Compound, Case, Method, net Hirshfeld charge on the Co atom [e], Hirshfeld fragment charge of Cp [e], Hirshfeld partial charge on the dimethyl sulfide ligand [e], Hirshfeld spin population on the Co atom, Integrated spin density on the cyclopentadienyl moiety (Hirshfeld partitioning), Hirshfeld spin population on the dimethyl sulfide ligand
gaseous CoCp(SMe2), name: (cyclopentadienyl)(dimethyl sulfide)cobalt, ωB97X-D3(BJ), 0.03, -0.26, 0.23, 1.85, 0.11, 0.04